Crystal & Space group & Case & Method & Electron band mass [m0] \\
\hline
Al2AsP & P3m1, #156 & 4 + 4 superlattice & DFT (PBEsol) & 0.37 \\